Calculated properties

Formula & Symmetry & Method & Net magnetic moment [μB/atom] \\
\hline
Si1 V1 Zr1 & I4/mmm & PBE & 0.00 \\
Y11Sc2Ni6 & Cm & r2SCAN & 0.12 \\
Cr2S2IBr & Pmm2 & r²SCAN+rVV10 & 1.00 \\
SrGd2Fe2O7 & Cmc21 & r²SCAN+U & 0.00 \\
Cs2 Ni1 O3 & C2/c & r²SCAN+U & 0.00 \\
B2 Rh2 Sc1 & Fddd & r2SCAN & 0.00 \\
Ac1 Ge1 N1 O2 & P2$_{1}$ & r2SCAN & 0.00 \\
Co2 Ge2 Hf1 & I4/mmm & PBE & 0.00 \\